Computed values

Calculations on a Si atom (bonded to 1 O at 1.66 Å and 3 Si at 2.28 to 2.54 Å; 1.3 Å from the defect's centre; 0.9 Å into the Si from the interface) at an O vacancy (charge 0; 0.4 Å into the Si from the interface) in a stack of SiO2 on Si(001) under 1.5% biaxial compression with r2SCAN ΔSCF on HSE06 geometries (remark: atoms' shifts narrowly missed their lab check; one small model of the interface; the frozen core made Si's shifts 12% too large in test molecules) yield a core-level Si 2p binding-energy shift (relative to the mean line inside the Si without the defect) of 0.88 eV.